crystal & symmetry & functional & shear modulus [GPa] & Young's modulus [GPa] \\
\hline
InRuO4 & P2/c, #13 & r²SCAN & 75 & 199 \\
Ta3Mo12Co & Pm-3m, #221 & r²SCAN & 100 & 265 \\
CrWF6 & R32 & r2SCAN+U & 27 & 65 \\
Sb2As2Te3 & R-3m, #166 & r2SCAN+D4 & 27 & 67 \\